Q: What does DFT-HSE06 give for Ge$_3$Te$_2$Se [No. 156]?
A: The theoretical min. direct gap is 0.92 eV and the theoretical band gap with SOC is 0.58 eV.

Q: What does DFT-HSE06 give for CsBiF$_6$ [No. 148]?
A: The theoretical min. direct gap is 5.56 eV.